Computed values

Formula  Space group  Case  Theory  Remark  Result
D022 niobium trialuminide  -  +2% biaxial strain in the (110) plane, other dimensions held  PBEsol  -  density of states within about 0.2 eV of the Fermi level 0.171 states/eV per atom; mean Fermi velocity 2.851 10⁵ m/s; energy relative to the unstrained cell 13.07 meV/atom; mean in-plane stress, positive in tension 6.365 GPa
LuCuNiGe2 (lutetium copper nickel germanide)  I-4m2  -  WC  -  density of states within about 0.2 eV of the Fermi level 0.373 states/eV per atom
Ba-Co-Ga compound BaCo2Ga2  I4/mmm  -  PBEsol  -  density of states within about 0.2 eV of the Fermi level 0.518 states/eV per atom
Cu5AgP (copper silver phosphide)  P4/mmm  +2.25% shear strain between [110] and [001]  LDA  -  density of states within about 0.2 eV of the Fermi level 0.323 states/eV per atom; energy relative to the unstrained cell 1.174 meV/atom; shear stress 1.161 GPa
PtRhCo8  P4/m  +3% biaxial strain in the (001) plane  r²SCAN  -  density of states within about 0.2 eV of the Fermi level 0.862 states/eV per atom; spin polarisation near the Fermi level -68.34 %; largest spin moment on one atom 2.000 μB; mean in-plane stress, positive in tension 3.112 GPa
NbSn2S5Se  P3m1  -2.25% uniaxial strain along [11-20]  r²SCAN+rVV10  -  density of states within about 0.2 eV of the Fermi level 0.251 states/eV per atom; energy relative to the unstrained cell 4.918 meV/atom; uniaxial stress, positive in tension -3.147 GPa
Cu2SnSe2Te  Imm2  -  PBEsol  -  density of states within about 0.2 eV of the Fermi level 0.105 states/eV per atom
Au-In-Bi compound Au2In4Bi  I4mm  -  OFR2  -  density of states within about 0.2 eV of the Fermi level 0.406 states/eV per atom
Ca3Cd2Ge4 (calcium cadmium germanide)  C2/m  -  r²SCAN  -  density of states within about 0.2 eV of the Fermi level 0.177 states/eV per atom
Cd2STe  Amm2  -  r²SCAN+rVV10  -  density of states within about 0.2 eV of the Fermi level 0.188 states/eV per atom; mean Fermi velocity 5.145 10⁵ m/s
Mg-V-Ni compound Mg3VNi4  R-3m  -0.8% uniaxial strain along [11-20]  BEEF-vdW  -  density of states within about 0.2 eV of the Fermi level 0.808 states/eV per atom
BaPb5  P6/mmm  on the lattice of BaSn5  r²SCAN  doubtful  density of states within about 0.2 eV of the Fermi level 0.416 states/eV per atom
Ba-Mg-Au compound BaMg2Au2  I4/mmm  -  PBEsol+D3(BJ)  -  density of states within about 0.2 eV of the Fermi level 0.483 states/eV per atom
titanium(IV) selenide (TiSe2)  P63mc  -0.8% biaxial strain in the (0001) plane  LDA  -  density of states within about 0.2 eV of the Fermi level 0.339 states/eV per atom
Hg-Pb-Bi compound Hg2PbBi5  Cm  -  HSE06  -  density of states within about 0.2 eV of the Fermi level 0.396 states/eV per atom
Nb4CrFeB4 (niobium chromium iron boride)  P4/m  -  LDA  -  density of states within about 0.2 eV of the Fermi level 0.446 states/eV per atom; spin polarisation near the Fermi level 36.97 %; largest spin moment on one atom 1.474 μB
Au-Co-Sn compound Au2CoSn  F-43m  -  HSEsol  -  density of states within about 0.2 eV of the Fermi level 0.205 states/eV per atom; spin polarisation near the Fermi level -13.59 %; largest spin moment on one atom 1.974 μB
CsCl-type cobalt monosilicide  Pm-3m  -4.5% biaxial strain in the (001) plane  r²SCAN-L  -  density of states within about 0.2 eV of the Fermi level 0.413 states/eV per atom; mean Fermi velocity 4.772 10⁵ m/s; spin polarisation near the Fermi level 2.28 %; largest spin moment on one atom 0.515 μB; energy relative to the unstrained cell 3.616 meV/atom; mean in-plane stress, positive in tension -2.068 GPa
Ni-Cu-Al compound NiCuAl4  P3m1  -3% biaxial strain in the (10-10) plane, other dimensions held  SCAN+rVV10  -  density of states within about 0.2 eV of the Fermi level 0.296 states/eV per atom
A15 Cr3Ir  -  at 5 GPa  optB88-vdW  -  density of states within about 0.2 eV of the Fermi level 1.466 states/eV per atom
Al-Pt-Pd compound Al5PtPd2  I4/mmm  on the lattice of Al5PtNi2  rev-vdW-DF2  -  density of states within about 0.2 eV of the Fermi level 0.200 states/eV per atom
CaLaAuCu  F-43m  -  PBEsol  -  density of states within about 0.2 eV of the Fermi level 0.689 states/eV per atom; mean Fermi velocity 4.619 10⁵ m/s; shear modulus (Hill average) 24.50 GPa; Young's modulus (Hill average) 65.00 GPa; elastic constant C11 91.12 GPa; elastic constant C12 48.21 GPa
Sc-Ru-Pt compound Sc2RuPt  Fm-3m  -  PBEsol  -  density of states within about 0.2 eV of the Fermi level 0.296 states/eV per atom; mean Fermi velocity 5.295 10⁵ m/s; shear modulus (Hill average) 61.66 GPa; Young's modulus (Hill average) 164.0 GPa; elastic constant C11 228.8 GPa; elastic constant C12 127.1 GPa
NiVGe (nickel vanadium germanide)  I4/mmm  -  OFR2  -  density of states within about 0.2 eV of the Fermi level 0.990 states/eV per atom